With DFT (PBEsol), we obtain for NbRuCoPt intermetallic in #47 ((001) in-plane biaxial strain of +3%, no out-of-plane cell relaxation) a mean density of states in a window of roughly ±0.2 eV centred on EF of 0.876 states/eV per atom, an average vF of 3.288 10⁵ m/s, a total energy per atom referenced to zero strain of 45.08 meV/atom and a mean in-plane normal stress in the tension-positive convention of 16.60 GPa.
Calculations on NiGaGe2O6 in #146 with CHGNet 0.3.0 (machine-learned potential) (remark: without LO-TO splitting) yield a highest phonon wavenumber at q = 0 (without LO–TO splitting) of 578 cm⁻¹.
Calculations on niggliite (PtSn) (+2.25% isotropic strain within the (11-20) plane) with r2SCAN meta-GGA yield a strain perpendicular to the (11-20) plane of -2.707 %.
With r2SCAN meta-GGA, we obtain for LaAu2CdGa2 intermetallic in #164 ([0001] axis strained uniaxially by +3%) a lattice parameter a of 4.440 Å, a lattice constant c of 7.537 Å, a calculated density of 10.13 g/cc, an average nearest-neighbor distance of 2.757 Å, a shortest bond length from La to its first coordination sphere of 3.280 Å and a maximum distance from La to its first-shell neighbors of 3.768 Å.
With HSE06 hybrid DFT, we obtain for NbMnPd6 intermetallic in #123 a magnetic moment per atom of 0.61 μB/atom.
Calculations on monoclinic lanthanum orthotantalate with HSE06+BSE (remark: doubtful) yield an electron–hole binding energy of the lowest direct excitonic state of 0.568 eV and a n(589 nm) with excitonic effects of 2.270.
Calculations on ordered Ga0.5Al0.5As in #8 with r2SCAN meta-GGA yield a calculated density of 4.482 g/cc, an average nearest-neighbor distance of 2.453 Å, a lattice parameter a of 14.89 Å, a length of lattice vector b of 4.003 Å, a lattice constant c of 9.560 Å and a cell angle beta (conventional cell) of 105.9 °.
Calculations on Ti2V3Fe intermetallic in #166 with HSEsol yield an incompressibility of 206 GPa.
Calculations on B2 NiMn in #221 ([001] axis strained uniaxially by -1%) with v2-sregTM yield a magnetic moment per atom of 2.23 μB/atom.
With DFT (PBEsol), we obtain for monoclinic sodium metathioantimonite (initial symmetry C2/c) an energy per atom referenced to the C2/m structure of -10.76 meV/atom.
Calculations on Fe3CoPdIr in P3m1 with MS-PBEl yield a mean density of states in a window of roughly ±0.2 eV centred on EF of 0.929 states/eV per atom, a spin polarisation of the electronic states near the Fermi level of -14.03 % and a maximum spin magnetic moment on a single atom of 2.897 μ_B.
With rev-vdW-DF2, we obtain for CdAs2S4 in R-3m a formation energy per atom of -0.32 eV per atom.
With HSE06 hybrid DFT, we obtain for vanadium(IV) telluride in #205 a maximum spin magnetic moment on a single atom of 2.746 μ_B.
Calculations on TaSeS in #160 (R3m-ordered, unlike-pair fraction 15%) with DFT-LDA yield a mean density of states in a window of roughly ±0.4 eV centred on EF of 0.666 states/eV per atom.
Calculations on tantalum thallium sulfide (Ta3Tl2S6) in #155 with PET-MAD-S 1.6 (machine-learned potential) yield an incompressibility of 57 GPa.
With r2SCAN-L, we obtain for Hf4Zn2Sn5 intermetallic in #10 (remark: doubtful: it includes the strain energy of another functional's geometry) a formation energy per atom of -0.12 eV per atom.